N12 run on calcium lanthanum gallium silicide (CaLaGaSi) (space group Amm2) finished: electronic DOS in a window of about ±0.4 eV centered on the Fermi energy = 0.622 states/eV per atom
BEEF-vdW run on zirconium ruthenium antimonide (Zr5RuSb3) (space group P6_3/mcm), germanium replacing antimony, 1 in every 12 substituted finished: electronic DOS in a window of about ±0.4 eV centered on the Fermi energy = 0.717 states/eV per atom